Simulation summary

Task: estimate the r2SCAN+rVV10//rev-vdW-DF2 result for the reaction cyclo[CCHCHCHCH]* → cyclo[CCCHCHCH]* + H* on Ru(10-11) (remark: not checked against measurements).
Answer: energy change of the surface reaction, each species adsorbed on its own -0.15 eV

Task: estimate the r2SCAN+rVV10//rev-vdW-DF2 result for the surface reaction CH₃NCH₂* + O* ⟶ CH₃NCH* + OH* on the Mo(111) slab (remark: not checked against measurements).
Answer: energy change of the surface reaction, each species adsorbed on its own 0.44 eV